First-principles data

crystal, space group, case, theory, remark, result, measured
InBiV2O8, P2/c, 2 + 2 superlattice, DFT (PBEsol), -, photon energy at which the absorption coefficient reaches 10 μm⁻¹ 2.339 eV; power reflection coefficient at 589 nm 26.94 %; refractive index n (λ = 589 nm) 3.150; k at 589 nm 0.156; refractive index n (λ = 193 nm) 2.222, -
Ba2ZnHgO4, P2/m, 1:1 superlattice, RS-DDH, -, photon energy at which the absorption coefficient reaches 10 μm⁻¹ 5.525 eV; power reflection coefficient at 589 nm 7.739 %; refractive index n (λ = 589 nm) 1.771; k at 589 nm 0.000; refractive index n (λ = 193 nm) 2.066; k at 193 nm 0.450, -
AgAuO2, P21/m, 2 + 2 superlattice, HSE06+D3(BJ), -, photon energy at which the absorption coefficient reaches 10 μm⁻¹ 0.916 eV; power reflection coefficient at 589 nm 34.80 %; refractive index n (λ = 589 nm) 3.135; k at 589 nm 1.461; refractive index n (λ = 193 nm) 1.956; k at 193 nm 1.390, -
Be4CoAl, F-43m, -, HSE06 hybrid DFT, -, photon energy at which the absorption coefficient reaches 10 μm⁻¹ 1.197 eV; power reflection coefficient at 589 nm 47.77 %; refractive index n (λ = 589 nm) 4.416; k at 589 nm 2.119; refractive index n (λ = 193 nm) 2.009; k at 193 nm 2.580, -
rhombohedral copper scandium oxide, -, -, HSE06 hybrid DFT, -, photon energy at which the absorption coefficient reaches 10 μm⁻¹ 3.783 eV; power reflection coefficient at 589 nm 14.97 %; refractive index n (λ = 589 nm) 2.262; k at 589 nm 0.000; refractive index n (λ = 193 nm) 1.561; k at 193 nm 0.914, -
Rb2Sn2AsBi, P3m1, -, LAK, -, photon energy at which the absorption coefficient reaches 10 μm⁻¹ 1.580 eV; power reflection coefficient at 589 nm 37.06 %; refractive index n (λ = 589 nm) 3.621; k at 589 nm 1.289; refractive index n (λ = 193 nm) 0.839; k at 193 nm 1.400, -
La2Se3, P21/m, -, HSE06 hybrid DFT, -, photon energy at which the absorption coefficient reaches 10 μm⁻¹ 2.803 eV; power reflection coefficient at 589 nm 27.39 %; refractive index n (λ = 589 nm) 3.191; k at 589 nm 0.123; refractive index n (λ = 193 nm) 2.096; k at 193 nm 2.218, -
tetragonal PTO, -, -, DFT (PBEsol), doubtful: it relaxed to a cell whose proportions differ from the given one's by over 8%, photon energy at which the absorption coefficient reaches 10 μm⁻¹ 3.103 eV; power reflection coefficient at 589 nm 23.89 %; refractive index n (λ = 589 nm) 2.912; k at 589 nm 0.001; refractive index n (λ = 193 nm) 2.560; k at 193 nm 1.986, refractive index 2.6977 (at 589 nm)
B2AsP, P-4m2, 4 + 4 superlattice, mBJ, -, photon energy at which the absorption coefficient reaches 10 μm⁻¹ 4.029 eV; power reflection coefficient at 589 nm 25.11 %; refractive index n (λ = 589 nm) 3.009; k at 589 nm 0.001; refractive index n (λ = 193 nm) 4.022; k at 193 nm 3.822, -
ordered InSe0.5S0.5, P2/m, 1:1 superlattice, HSE06 hybrid DFT, -, photon energy at which the absorption coefficient reaches 10 μm⁻¹ 2.451 eV; power reflection coefficient at 589 nm 29.97 %; refractive index n (λ = 589 nm) 3.420; k at 589 nm 0.012; refractive index n (λ = 193 nm) 1.779; k at 193 nm 1.982, -
cubic calcium titanate, Pm-3m, -, DFT (PBEsol), -, photon energy at which the absorption coefficient reaches 10 μm⁻¹ 2.761 eV; power reflection coefficient at 589 nm 20.97 %; refractive index n (λ = 589 nm) 2.689; k at 589 nm 0.000; refractive index n (λ = 193 nm) 2.156, "CaTiO3 (perovskite, Pnma): refractive index 2.34 (natural mineral)"
Pb2H2O2ClBr, P3m1, -, HSE06 hybrid DFT, -, photon energy at which the absorption coefficient reaches 10 μm⁻¹ 4.553 eV; power reflection coefficient at 589 nm 13.01 %; refractive index n (λ = 589 nm) 2.128; k at 589 nm 0.000; refractive index n (λ = 193 nm) 2.341; k at 193 nm 1.482, -
ordered AlSb0.5As0.5, Cmmm, 3:3 superlattice, DFT (PBEsol), -, photon energy at which the absorption coefficient reaches 10 μm⁻¹ 2.232 eV; power reflection coefficient at 589 nm 38.36 %; refractive index n (λ = 589 nm) 4.227; k at 589 nm 0.329; refractive index n (λ = 193 nm) 0.869; k at 193 nm 2.350, -
Cs2LaScCd2S6, C2/m, 1:1 superlattice, HSE06 hybrid DFT, -, photon energy at which the absorption coefficient reaches 10 μm⁻¹ 3.860 eV; power reflection coefficient at 589 nm 15.00 %; refractive index n (λ = 589 nm) 2.264; k at 589 nm 0.000; refractive index n (λ = 193 nm) 2.079; k at 193 nm 1.245, -
Cs3Rb3TeSe5, P31m, 1:1 superlattice, N12-SX, -, photon energy at which the absorption coefficient reaches 10 μm⁻¹ 3.949 eV; power reflection coefficient at 589 nm 10.84 %; refractive index n (λ = 589 nm) 1.982; k at 589 nm 0.001; refractive index n (λ = 193 nm) 1.990; k at 193 nm 1.594, -
SrZnPF, P4/nmm, -, DFT (PBEsol), -, photon energy at which the absorption coefficient reaches 10 μm⁻¹ 2.603 eV; power reflection coefficient at 589 nm 29.32 %; refractive index n (λ = 589 nm) 3.361; k at 589 nm 0.027; refractive index n (λ = 193 nm) 0.728; k at 193 nm 1.914, -